Calculated properties

r2SCAN+U gives Co3O14P4 (space group P21/c, no. 14) a NN P–O separation of 1.51 Å and a NN Co–O separation of 1.91 Å.
r²SCAN gives AgAu5Bi (space group P4/mmm, no. 123) a Re(ε) at 633 nm of -16 and an imaginary permittivity ε″ at 633 nm of 14.